Calculated properties

formula & symmetry & functional & volume [Å³ per atom] \\
\hline
Zn$_3$CdS$_2$SeTe & No. 8 & DFT-PBEsol & 23 \\
Hf$_3$ZrCN$_3$ & No. 160 & PET-OMAD-S (machine-learned potential) & 12 \\
In2AsSb & P3m1 & RPBE+D3 & 33 \\
Ti$_2$Nb$_2$C$_3$N & No. 139 & PET-OMAD-S (machine-learned potential) & 10 \\
Al$_5$P$_4$As & No. 44 & DFT-r2SCAN & 21 \\
CdHgSSe & R3m & DFT-PBEsol & 27 \\
Sc$_4$In$_2$Al$_3$GaN$_{10}$ & No. 8 & DFT-PBEsol & 10 \\
Rb$_2$AgSbI$_6$ & No. 123 & PET-MAD-S 1.6 (machine-learned potential) & 44 \\